DFT results

a TiBrCl(100) slab (P4/nmm) (6.6 Å thick layer) was studied in DFT-LDA, where its largest spin moment on one atom equals 1.412 μB.